First-principles data

trigonal Cd3MgS2Se2 (P3m1) by MACE-MPA-0 (machine-learned potential) -> E_f -0.79 eV/atom